First-principles data

formula & system & functional & remark & result \\
\hline
reaction MoCp(NO)* → Mo(NO)* + (Cp)* on Mo(110) & - & rev-vdW-DF2 & this method puts whole depositions too far uphill; a ligand is bound by another atom than usual & reaction energy (each species adsorbed separately) 0.12 eV \\
amorphous SiO$_{2}$ surface with an OH density of 4.1 nm⁻² & reaction O-H* + MoOCl4 → O-MoOCl3* + HCl at a full inhibitor layer of ethanol (bound by EtOH + OH* → C2H5O* + H2O; 3.4 per nm²), less one molecule per cell,, 1.45 nm² cell & r2SCAN+rVV10 & not checked against measurements; one patch of a glass that a learned potential made; the slab has a lower form & reaction energy (from the separated reactants to the adsorbed products) -0.32 eV \\
the reaction RuH(PF2)2(PF3)* → RuH(PF2)(PF3)* + PF2* on Ru(0001) & - & optB88-vdW//rev-vdW-DF2 & this method puts whole depositions too far uphill & reaction energy (each species adsorbed separately) 0.21 eV \\
hydrogen-terminated silicon (110) surface with one H atom on each topmost Si & reaction Si-H* + aniline → Si-NHPh* + H2, 1.25 nm² cell & optB88-vdW//r2SCAN+rVV10 & not checked against measurements & reaction energy (from the separated reactants to the adsorbed products) -0.60 eV; reaction energy (from the separated reactants to the separated products) -0.52 eV; desorption energy of the gaseous product 0.09 eV \\
pristine W(110) & reaction HfI4 → HfI3* + I* at a full inhibitor layer of pyridine (bound by pyridine → C5H4N* + ½ H2; 4.7 per nm²), 1.48 nm² cell & optB88-vdW//r2SCAN+rVV10 & not checked against measurements; the inhibitors move aside, over an unknown barrier & reaction energy (from the separated reactants to the adsorbed products) 0.16 eV \\